First-principles data

orthorhombic MoN₃Y (space group #63); PET-OMAD-S (machine-learned potential); formation energy -1.04 eV per atom
Hf2NiSi2 (space group P4/mbm); vdW-DF-cx (remark: doubtful: it includes the strain energy of another functional's geometry); formation energy -0.80 eV per atom
Co4Pt3Pd2Ni (space group P4/mmm); PBEsol; formation energy -0.02 eV per atom
orthorhombic BaIr (space group #62); BEEF-vdW; formation energy -0.26 eV per atom
monoclinic AgNi₂Pd₆Sn₃ (space group #12); TM (remark: doubtful: it includes the strain energy of another functional's geometry); formation energy -0.43 eV per atom
tetragonal trisodium antimonate (Na₃SbO₄) (space group #91); r2SCAN; formation energy -1.83 eV per atom; vs observed: Na3SbO4 (phase not stated): formation enthalpy = -352 kcal/mol (298 K)
monoclinic ordered HMg₀.₅Hg₀.₅OF (space group #6); LDA; formation energy -2.08 eV per atom
PdGa3 (space group Cmcm); r2SCAN+SOC (remark: doubtful: it includes the strain energy of another functional's geometry); formation energy -0.31 eV per atom
V2CuAu3 (space group Pm); PET-OMat-S (machine-learned potential); formation energy 0.03 eV per atom
tetragonal AgCl₃Na₂ (space group #139); PET-MAD-S 1.6 (machine-learned potential); formation energy -1.62 eV per atom
monoclinic ordered SrPb₂Te₀.₅Se₂.₅ (space group #12); r2SCAN; formation energy -1.20 eV per atom
tetragonal GeLaPd₂Sb (space group #129); HSE06 (remark: doubtful: it includes the strain energy of another functional's geometry); formation energy -1.09 eV per atom
monoclinic ordered Cs₀.₆Rb₀.₄I (space group #12); HSE06; formation energy -1.74 eV per atom
orthorhombic Ge₄Ni₄Ti₂Zr (space group #44); r2SCAN; formation energy -0.65 eV per atom
orthorhombic lanthanum indium oxide; SevenNet-l3i5 (machine-learned potential); formation energy -2.52 eV per atom
MgNi3 (space group P-4m2); LDA (remark: doubtful: it includes the strain energy of another functional's geometry); formation energy -0.12 eV per atom